compound, space group, system, method, result
CoGaGeO5, P-1, -, r2SCAN+U, mass density 5.81 g cm⁻³; energy relative to competing phases 41 meV atom⁻¹
Rb3SiTe3, C2/m, -, "diffusion Monte Carlo on cohesion (with LDA's fixed nodes, against r2SCAN)", DMC correction to the cohesive energy 0.12 eV/atom
VPd2, Immm, (101) surface, r2SCAN meta-GGA, vacuum work function 4.56 eV
barium silver oxide BaAg2O2, I41/amd, -, r2SCAN meta-GGA, shear modulus of elasticity 21 GPa; Young's modulus E 57 GPa